Computed values

## gas-phase dissociation Mo(cod)(CO)2 → Mo(CO)2 + cod, cod: 1,5-cyclooctadiene
PBE0-D3(BJ)//ωB97X-D3(BJ) results
remark: not checked against measurements; a ground state's spin is unsure
bond dissociation energy at 0 K: 2.99 eV

## gas-phase dissociation CuCl(NMe3) → CuCl + NMe3
r²SCAN-D4//ωB97X-D3(BJ) results
remark: not checked against measurements
bond dissociation energy at 0 K: 2.10 eV

## reaction SnF₂(g) → SnF(g) + F(g)
B2GP-PLYP-D3(BJ)//ωB97X-D3(BJ) results
remark: not checked against measurements
bond dissociation energy at 0 K: 5.21 eV

## C₂F₃ + CF₂ dissociation channel of the isolated CF₂CFCF₂ molecule, parent molecule: pentafluoroallyl radical
CCSD(T)//ωB97X-D3(BJ) results
remark: not checked against measurements
bond dissociation energy at 0 K: 3.15 eV

## gas-phase dissociation Ni(CO)3(PMe3) → Ni(CO)2(PMe3) + CO
PBE0-D3(BJ)//ωB97X-D3(BJ) results
remark: not checked against measurements
bond dissociation energy at 0 K: 1.31 eV

## reaction AgCl(N₂)(g) → Ag(N₂)(g) + Cl(g)
CCSD(T)//ωB97X-D3(BJ) results
remark: not checked against measurements; a ligand is only loosely held, with no true bond
bond dissociation energy at 0 K: 3.67 eV

## reaction FCN(g) → CN(g) + F(g), parent molecule: cyanogen fluoride
ωB97M-V//ωB97X-D3(BJ) results
remark: not checked against measurements
bond dissociation energy at 0 K: 5.51 eV

## gas-phase dissociation Zn(MeCp) → Zn + MeCp
ωB97M-V//ωB97X-D3(BJ) results
remark: not checked against measurements
bond dissociation energy at 0 K: 0.53 eV

## Ga(OH) + OH dissociation channel of the isolated Ga(OH)₂ molecule
ωB97M-V//ωB97X-D3(BJ) results
remark: not checked against measurements
bond dissociation energy at 0 K: 2.05 eV

## the gas-phase dissociation GeHMe3 → GeHMe2 + CH3
PBE0-D3(BJ)//ωB97X-D3(BJ) results
remark: not checked against measurements
bond dissociation energy at 0 K: 3.31 eV

## gas-phase dissociation SnMe3(CH2tBu) → SnMe3 + CH2tBu
B2GP-PLYP-D3(BJ)//ωB97X-D3(BJ) results
remark: not checked against measurements
bond dissociation energy at 0 K: 2.88 eV

## reaction RuO₂F(g) → RuOF(g) + O(g)
PBE0-D3(BJ)//ωB97X-D3(BJ) results
remark: not checked against measurements; a ground state's spin is unsure
bond dissociation energy at 0 K: 4.61 eV

## GeCl(NH₂)₂ + NH₂ dissociation channel of the isolated GeCl(NH₂)₃ molecule
PBE0-D3(BJ)//ωB97X-D3(BJ) results
remark: not checked against measurements
bond dissociation energy at 0 K: 3.56 eV

## gas-phase dissociation BMe2(OSiMe3) → BMe2 + OSiMe3
ωB97M-V//ωB97X-D3(BJ) results
remark: not checked against measurements
bond dissociation energy at 0 K: 6.47 eV

## the gas-phase dissociation HSO2 → SO2 + H
CCSD(T)//ωB97X-D3(BJ) results
remark: not checked against measurements
bond dissociation energy at 0 K: 0.69 eV

## gas-phase dissociation MeNHNH2 → CH3NNH2 + H, parent molecule: methylhydrazine
PBE0-D3(BJ)//ωB97X-D3(BJ) results
remark: not checked against measurements
bond dissociation energy at 0 K: 3.13 eV

## the gas-phase dissociation MgH(OiPr) → Mg(OiPr) + H
PBE0-D3(BJ)//ωB97X-D3(BJ) results
remark: not checked against measurements
bond dissociation energy at 0 K: 2.76 eV

## reaction SiHCl₂Br(g) → SiCl₂Br(g) + H(g)
ωB97M-V//ωB97X-D3(BJ) results
remark: not checked against measurements
bond dissociation energy at 0 K: 3.87 eV

## gas-phase dissociation GeMe3(OiPr) → GeMe2(OiPr) + CH3
ωB97M-V//ωB97X-D3(BJ) results
remark: not checked against measurements
bond dissociation energy at 0 K: 3.41 eV

## reaction InHBr₂(g) → InHBr(g) + Br(g)
ωB97M-V//ωB97X-D3(BJ) results
remark: not checked against measurements
bond dissociation energy at 0 K: 3.36 eV

## the gas-phase dissociation SnMe3(SiCl3) → SnMe2(SiCl3) + CH3
B2GP-PLYP-D3(BJ)//ωB97X-D3(BJ) results
remark: not checked against measurements
bond dissociation energy at 0 K: 2.86 eV

## reaction TiClBr₃(g) → TiBr₃(g) + Cl(g)
PBE0-D3(BJ)//ωB97X-D3(BJ) results
remark: not checked against measurements
bond dissociation energy at 0 K: 3.80 eV

## the gas-phase dissociation TeHCl → TeCl + H
B2GP-PLYP-D3(BJ)//ωB97X-D3(BJ) results
remark: not checked against measurements
bond dissociation energy at 0 K: 2.47 eV

## the gas-phase dissociation PPhCl2 → PCl2 + Ph
PBE0-D3(BJ)//ωB97X-D3(BJ) results
remark: not checked against measurements
bond dissociation energy at 0 K: 3.30 eV